First-principles data

alpha-Bi$_2$SeO$_5$ in Aem2, #39, ε$_{biax}$ = -3% in the (100) plane by DFT-HSE06 => theoretical band gap 3.99 eV
MgKCsS$_2$ in P-4m2, #115 by DFT-PBEsol => electron effective mass 0.41 m_e
Sn$_2$Ge$_2$SSe$_3$ in Pm, #6, pressurized to 2 GPa by rev-vdW-DF2 => lattice constant a 4.350 Å, lattice constant b 3.948 Å, lattice constant c 10.96 Å, density 5.752 g/cm³, mean distance to the nearest neighbour 2.630 Å, shortest distance from Se to its first shell of neighbours 2.585 Å
AlGa$_3$Sb$_4$ in P3m1, #156, shear strain of +1.5% between the [1-100] and [11-20] directions by DFT-PBEsol (remark: doubtful: the gap is so narrow that the bands may be crossed or inverted) => theoretical band gap 0.05 eV
Al$_4$RhNi$_2$Co in Imma, #74 by DFT-PBEsol => density of states within about 0.4 eV of the Fermi level 0.518 states/eV per atom, spin polarisation near the Fermi level 2.61 %, largest spin moment on one atom 0.412 μB, energy relative to the Pmmm order 11.21 meV/atom
yavapaiite-type BaGeP$_2$O$_8$ in C2/m, #12, -3% uniaxial strain parallel to [100] by DFT-PBEsol => lattice constant a 7.752 Å, lattice constant b 5.134 Å, lattice constant c 7.744 Å, density 4.330 g/cm³, mean distance to the nearest neighbour 1.663 Å, shortest distance from P to its first shell of neighbours 1.521 Å
InTaN2O in C2/m by HSE06@PBE => theoretical smallest direct gap 1.985 eV
TaZrSnSe$_6$, two-dimensional crystal by SCAN => density of states within about 0.2 eV of the Fermi level 0.245 states/eV per atom
cubic perovskite CdCsBr$_3$ in Pm-3m, #221 by DFT-PBEsol => bulk modulus 30 GPa
cubic perovskite TiBaO$_3$, -0.5% uniaxial strain parallel to [110] by DFT-r2SCAN => density 6.094 g/cm³, mean distance to the nearest neighbour 2.158 Å, shortest distance from Ti to its first shell of neighbours 1.993 Å, longest distance from Ti to its first shell of neighbours 2.000 Å, mean transverse strain 0.112 % [expt.: unstrained TiBaO3 (cubic, Pm-3m): density 6.02 g/cm³]
Hf2ZrSiO8 in C222 by DFT-PBEsol => electron effective mass 0.77 m_e
Mg2CdZn3O6 in Cm, -2.25% uniaxial strain along [001] by HSE06@PBE => theoretical band gap 2.83 eV
Co9Pt2Pd in P4/mmm by DFT-PBE => density 11.66 g/cm³, mean distance to the nearest neighbour 2.580 Å, lattice constant a 3.654 Å, lattice constant c 10.95 Å, mean distance from the Co site to its 12 nearest neighbours 2.583 Å
Ga$_2$InLuO$_6$ in P-3m1, #164 by DFT-PBEsol => electron effective mass 0.28 m_e
AlGa$_4$As$_5$ in Imm2, #44, ε = -2.25% along [100], all other strain components zero by DFT-PBEsol => mean distance to the nearest neighbour 2.438 Å, shortest distance from Ga to its first shell of neighbours 2.439 Å, longest distance from Ga to its first shell of neighbours 2.456 Å
Ti$_3$CN$_2$ in P-3m1, #164 by DFT (LDA) (remark: doubtful: it includes the strain energy of another functional's geometry) => formation energy -1.82 eV/atom